First-principles data

[r2SCAN+rVV10] RbScGeSe3 in P21/m, no. 11: electron effective mass = 0.43 m0
[r2SCAN+U] CrRuO4 (chromium ruthenium oxide) in I41md, no. 109: plasma frequency ω_p = 0.39 eV, Fermi-surface rms average of v_F = 1.10 ×10⁵ m/s, resistivity–mean free path product (ρλ) = 382 ×10⁻¹⁶ Ω m², smallest intraband plasma frequency = 0.35 eV, maximum plasma frequency = 0.41 eV, electrical resistivity times electron mean free path (ρ·λ) for transport along the best axis = 347 ×10⁻¹⁶ Ω m²
[r2SCAN meta-GGA] SrGaN (strontium gallium nitride) in P4/nmm, no. 129: nearest-neighbour bond length d(Ga–N) = 1.84 Å, nearest-neighbour bond length d(Sr–N) = 2.62 Å
[r2SCAN meta-GGA] Ca2Pt4Al3Ge (calcium platinum aluminum germanide) in P-4m2, no. 115 (remark: elastically unstable): mass per unit volume = 9.03 g cm⁻³
[r2SCAN meta-GGA] Ag2PtO4 (silver platinum oxide) in C2/m, no. 12: nearest-neighbour bond length d(Pt–O) = 1.91 Å, nearest-neighbour bond length d(Ag–O) = 2.17 Å
[r2SCAN meta-GGA] intermetallic PtGa in P63/mmc, no. 194: cell volume per atom = 16.9 Å³/atom
[r2SCAN+U] Ba4MnTa3O12 (barium manganese tantalum oxide) in Im-3m, no. 229: μ_0M = 0.17 T, spin polarization of the density of states at the Fermi level = -94 %
[r2SCAN meta-GGA] intermetallic Hf3Ga2Al4 in C2/m, no. 12: gallium electric field gradient (V_zz) = 6.43 ×10²¹ V/m², Ga-site field-gradient asymmetry parameter = 0.16, size of the Ga NMR quadrupolar coupling C_Q = 26.6 MHz, highest-frequency Ga NQR line = 13.3 MHz
[r2SCAN meta-GGA] intermetallic Ca2Pt2In in Immm, no. 71: ε″ (interband, 3 eV) = 9.5, ε″ (interband, 5 eV) = 5.4
[r2SCAN meta-GGA] Y4Ag2InGa in R-3m: shear modulus = 32.4 GPa, Young's modulus of elasticity = 84.2 GPa, Poisson's ratio σ = 0.30, mass per unit volume = 6.43 g cm⁻³, K = 70.2 GPa, universal anisotropy index (5G_V/G_R + K_V/K_R − 6) = 0.12
[r2SCAN meta-GGA] Y2Fe3Si5 (yttrium iron silicide) in P4/mnc, no. 128: magnetic moment = 0.00 μ_B/atom
[r2SCAN meta-GGA] intermetallic Sc3Ag2Zn in P-3m1, no. 164: resistivity–mean free path product along the worst axis = 14.9 ×10⁻¹⁶ Ω m²